{"formula": "hexagonal gallium nitride", "case": "complex of Ga-site Ge and Ga-site Mn, charge +1, spin 2, about C1 symmetry, nucleus: Ga with 4 N at 1.94 to 1.95 Å, 3.16 Å from the atom with the most spin", "xc": "r2SCAN on HSE06 geometries", "remark": "the isotropic part lacks core polarization; in a test radical the isotropic part was over 25% off the all-electron value", "isotropic hyperfine parameter a(⁶⁹Ga) [MHz]": 18.2, "anisotropic part (A∥ − a_iso)/2 of the ⁶⁹Ga hyperfine interaction [MHz]": 1.09}